Computed values

Formula  Symmetry  System  Method  Remark  Result
Hf2ZrC3  P-3m1, No. 164  neutral carbon self-interstitial, 24-atom cell  r2SCAN+SOC  -  density of states within about 0.4 eV of the Fermi level 0.150 states/eV per atom
6R-TaS2  R3m  neutral S vacancy (site 1 of 4), 24-atom cell  vdW-DF  -  density of states within about 0.4 eV of the Fermi level 0.513 states/eV per atom
In2GaSb3  P3m1, No. 156  neutral indium vacancy (site 1 of 2), 24-atom cell  RPBE  doubtful  density of states within about 0.4 eV of the Fermi level 0.338 states/eV per atom
vanadium(III) oxide chloride  Pmmn, No. 59  cobalt-on-vanadium substitution, 12.5% Co  rev-vdW-DF2  -  density of states within about 0.4 eV of the Fermi level 0.722 states/eV per atom; spin polarisation near the Fermi level 80.23 %; net spin moment of the cell 15.55 μB; largest spin moment on one atom 2.348 μB
Zr3Cu4Si2  P31m, No. 157  aluminum-on-silicon substitution, 1 in 6  LDA  -  density of states within about 0.4 eV of the Fermi level 0.430 states/eV per atom
ordered Sn0.5Ge0.25Si0.25  P3m1, No. 156  -  PBEsol  doubtful  density of states within about 0.4 eV of the Fermi level 0.149 states/eV per atom
alpha-cobalt metal  P63/mmc, No. 194  iron on a lattice site, under -3% of biaxial strain in the (0001) plane, 4.17% Fe  PBE+rVV10L  -  density of states within about 0.4 eV of the Fermi level 1.044 states/eV per atom; spin polarisation near the Fermi level -52.79 %; net spin moment of the cell 38.95 μB; largest spin moment on one atom 2.484 μB
MoSi  P213, No. 198  gallium-on-silicon substitution, 25% Ga  PBE  doubtful: the average over energy may be far from the value at the Fermi level itself, and can even change the other way  density of states within about 0.4 eV of the Fermi level 0.602 states/eV per atom
cubic double perovskite Ba2CaOsO6  -  nitrogen-on-oxygen substitution, 16.7% N  PBEsol  -  density of states within about 0.4 eV of the Fermi level 0.286 states/eV per atom; spin polarisation near the Fermi level 12.77 %; net spin moment of the cell 0.457 μB; largest spin moment on one atom 0.259 μB
ordered Zr0.5Ti0.5N  R-3m, No. 166  neutral zirconium vacancy, 28-atom cell  LDA  -  density of states within about 0.4 eV of the Fermi level 0.300 states/eV per atom
copper disulphide  Pa-3, No. 205  manganese-on-copper substitution, 1 in 8  PBE  -  density of states within about 0.4 eV of the Fermi level 0.529 states/eV per atom; spin polarisation near the Fermi level -11.18 %; net spin moment of the cell 2.563 μB; largest spin moment on one atom 2.313 μB
ordered SnS1.25Te0.25Se0.5  Cm, No. 8  neutral selenium antisite on the sulfur site (site 3 of 4), 24-atom cell  r2SCAN  -  density of states within about 0.4 eV of the Fermi level 0.091 states/eV per atom
WMoAl10  P312  Si substituting for Al (site 2 of 5), 1 in 30  PBE  -  density of states within about 0.4 eV of the Fermi level 0.202 states/eV per atom
GaAlNAs  P3m1, No. 156  carbon-on-arsenic substitution, 11.1% C  PBE  -  density of states within about 0.4 eV of the Fermi level 0.136 states/eV per atom
ordered Sn0.25Si0.625Ge0.125  P3m1, No. 156  -  PBE  -  density of states within about 0.4 eV of the Fermi level 0.079 states/eV per atom
C15 TaV2  Fd-3m, No. 227  hafnium-on-tantalum substitution, 1 in 8  PBEsol  doubtful  density of states within about 0.4 eV of the Fermi level 1.108 states/eV per atom
bcc niobium metal  -  -  PBE  -  density of states within about 0.4 eV of the Fermi level 1.341 states/eV per atom
Ti3Cr2N5  C2/m, No. 12  -  r2SCAN  -  density of states within about 0.4 eV of the Fermi level 0.335 states/eV per atom; spin polarisation near the Fermi level -26.84 %; largest spin moment on one atom 2.189 μB
3R-calcium disilicide  -  antimony-on-silicon substitution, under -1.2% of biaxial strain in the (0001) plane, 12.5% Sb  LDA (VWN)  -  density of states within about 0.4 eV of the Fermi level 0.329 states/eV per atom
ordered Si2.5GeSn0.5C  R3m, No. 160  -  PBEsol  -  density of states within about 0.4 eV of the Fermi level 0.295 states/eV per atom
ordered Sn0.375Si0.625  R3m, No. 160  under +1.6% of biaxial strain in the (0001) plane  r2SCAN  -  density of states within about 0.4 eV of the Fermi level 0.041 states/eV per atom
Hf2ZrAl  Pmm2, No. 25  titanium-on-aluminum substitution, 25% Ti  PBEsol  -  density of states within about 0.4 eV of the Fermi level 0.977 states/eV per atom
ordered W0.5Mo1.5N  Pmm2, No. 25  -  PBE  -  density of states within about 0.4 eV of the Fermi level 0.606 states/eV per atom
TaNb2Ru9  P-3m1  -  PW91  -  density of states within about 0.4 eV of the Fermi level 1.094 states/eV per atom
HfNbCN  R3m, No. 160  zirconium-on-hafnium substitution, 7.69% Zr  r2SCAN+D3(BJ)-ATM  -  density of states within about 0.4 eV of the Fermi level 0.306 states/eV per atom
titanium monocarbide  I4/mmm, No. 139  -  r2SCAN  -  density of states within about 0.4 eV of the Fermi level 0.135 states/eV per atom
TaRu2Al  P4/mmm, No. 123  platinum-on-ruthenium substitution, 1 in 16  LDA  -  density of states within about 0.4 eV of the Fermi level 0.377 states/eV per atom
rock-salt HfN  Fm-3m  -  SCAN  -  density of states within about 0.4 eV of the Fermi level 0.296 states/eV per atom
rutile VO2  P42/mnm  neutral V vacancy, 24-atom cell  PBEsol  -  density of states within about 0.4 eV of the Fermi level 0.329 states/eV per atom; spin polarisation near the Fermi level 51.94 %; net spin moment of the cell 2.92 μB; largest spin moment on one atom 0.809 μB
β′-Ni2TiAl  -  -  PW91  -  density of states within about 0.4 eV of the Fermi level 0.765 states/eV per atom
Si3C  P-4m2, No. 115  neutral silicon self-interstitial, 32-atom cell  r2SCAN  -  density of states within about 0.4 eV of the Fermi level 0.093 states/eV per atom
ordered Ta0.25Nb0.75N  Imm2, No. 44  neutral nitrogen vacancy (next to 5 Nb and 1 Ta), 32-atom cell  PBEsol  -  density of states within about 0.4 eV of the Fermi level 0.321 states/eV per atom